Calculated properties

formula	space group	theory	result
Al3O6V	#2	r2SCAN+U	volume 8.9 A^3/atom
YCu5S4	P2/m	PBE	volume 17.2 A^3/atom
B2CCr3W3	#189	PBE	formation energy -0.25 eV/atom
InKSn2	#19	r2SCAN	volume 32.0 A^3/atom
monoclinic double perovskite FeLa2MnO6	-	r2SCAN+U	maximum local moment m_max 3.92 Bohr magnetons; Js 0.00 T; lowest energy among non-FM spin configurations, referenced to FM -72 meV per magnetic atom
K4Li2Cd2S5	I-4m2	r2SCAN+rVV10	formation energy -1.21 eV/atom
BrClZn	#25	HSE06	calculated Eg (direct) 4.41 eV
lithium beryllium phosphate	#7	HSE06	calculated Eg 8.36 eV
VO	Pmmn	r2SCAN+U+rVV10	calculated Eg 2.27 eV
Au3Bi2K3	#217	HSE06	calculated Eg 0.52 eV
BaCdS2	#152	HSEsol	formation energy -1.47 eV/atom
CoGd3Rh2Sn3	#189	r2SCAN	shear modulus of elasticity 42 GPa; E 111 GPa